crystal & symmetry & system & theory & result \\
\hline
Hf3TiNb2CoSb2 & Amm2 & - & MACE-MPA-0 (machine-learned potential) & Hill shear modulus 56.14 GPa; E$_{Hill}$ 149.9 GPa; ω$_{max}$(Γ) of the simulation cell 193.2 cm-1; mixing energy relative to Hf$_3$Ti$_3$CoSb$_2$ and Hf$_3$Nb$_3$CoSb$_2$ in the P$\bar{6}$2m structure -3.031 meV atom⁻¹; Poisson's ratio (Voigt–Reuss–Hill average) 0.335; longitudinal wave velocity of the polycrystalline aggregate 4.689 km/s \\
K$_3$TaSe$_2$Po$_2$ & Fmm2 & iodine-for-polonium substitution (I$_\text{Po}$), 1-in-8 replacement & HSE & computed widest band gap in the vicinity of the Fermi level 1.080 eV; computed HOMO-LUMO energy gap ΔE$_{HL}$ 1.024 eV; total spin moment m$_s$ of the cell 1 μ_B; largest atomic spin magnetic moment 0.569 μ_B \\
Ti8PdSi2Sb4 & C2 & - & r²SCAN & cell length a 11.45 Å; b-axis length 10.31 Å; c 4.992 Å \\
ordered Ba$_{0.5}$Sr$_{3.5}$PbTe$_5$ & Amm2 & - & r²SCAN & V/N 38 Å³/atom \\
Zr2In9 & P-3m1 & Ta substituting for Zr, 1 in 6 & HSE03 & density of states within about 0.4 eV of the Fermi energy 0.379 states/eV per atom \\
Hf3Ti2S4Se6 & - & sheet & GGA-PBEsol & electron affinity (EA) 5.3 eV \\
PtTe & P4$_2$/mmc & - & r²SCAN & cell length a 3.950 Å; c 6.814 Å; ρ 10.08 g/cc; average nearest-neighbor distance ⟨d$_{NN}$⟩ 2.608 Å; minimum interatomic distance 2.608 Å \\
Cr3Si-type Nb$_3$Al & - & chromium-for-aluminum substitution (Cr$_\text{Al}$), 1-in-16 replacement & vdW-DF3-opt1 & density of states within about 0.4 eV of the Fermi energy 1.203 states/eV per atom \\